{"formula": "CaRu2BSn2", "sg": "P4/mmm, tetragonal", "xc": "DFT-r2SCAN", "density of states within about 0.4 eV of the Fermi energy [states/eV per atom]": 0.324}
{"formula": "La6AuIn2", "sg": "P-62m", "xc": "DFT-PBEsol", "atomic volume [Å³/atom]": 30.1}
{"formula": "(11-20)-oriented AlNbTiN surface", "sg": "P-6m2, hexagonal", "case": "7.5 Å thin film", "xc": "DFT-HSE06", "remark": "doubtful: it includes the strain energy of another functional's geometry", "γ_surf [J m⁻²]": 2.35}
{"formula": "Ti2Co", "case": "(001) film, about 10 Å thick ({100} on the underlying cubic axes), with V for the outermost Ti", "xc": "PBEsol+SOC", "density of states within about 0.2 eV of the Fermi energy [states/eV per atom]": 1.466, "maximum atom-resolved spin moment [μ_B]": 1.554, "largest single-atom μ_orb (magnitude) [μ_B]": 0.016}
{"formula": "(10-11)-oriented Zn2Cu2PdTi2 surface", "sg": "R-3m, rhombohedral", "case": "3.6 Å thin film", "xc": "DFT-PBEsol", "work function φ [eV]": 3.68}
{"formula": "Ga3Al5Ge4O20", "sg": "P1, triclinic", "xc": "DFT-r2SCAN", "formation energy from the elements [eV atom⁻¹]": -2.49}
{"formula": "HfCo4Ge6", "sg": "I-42m", "xc": "HSE03", "theoretical energy band gap [eV]": 0.00}
{"formula": "MgVO3", "sg": "Cmcm", "case": "Sb substituting for Mg, 25% Sb", "xc": "SCAN+rVV10", "remark": "doubtful", "theoretical largest eigenvalue gap in the neighborhood of the Fermi level [eV]": 1.220}
{"formula": "(101)-oriented AgAu2Mg2 surface", "sg": "P4/mbm, tetragonal", "case": "11.9 Å thin film", "xc": "PBEsol+D3(BJ)", "remark": "doubtful: it includes the strain energy of another functional's geometry", "γ_surf [J m⁻²]": 1.69}
{"formula": "GaPt9Hf2", "sg": "P4/mmm, tetragonal", "case": "Ga_{Pt} (q = 0) (site 2 of 4), simulation box of 24 atoms", "xc": "r2SCAN+D3(BJ)-ATM", "density of states within about 0.4 eV of the Fermi energy [states/eV per atom]": 0.267}
{"formula": "(110)-oriented Al5Co4V surface", "sg": "P4/mmm, tetragonal", "case": "7.9 Å thin film", "xc": "DFT-r2SCAN", "work function φ [eV]": 4.76}
{"formula": "Zr6HfC2N5", "sg": "Imm2, orthorhombic", "xc": "DFT-PBEsol", "density of states within about 0.4 eV of the Fermi energy [states/eV per atom]": 0.275}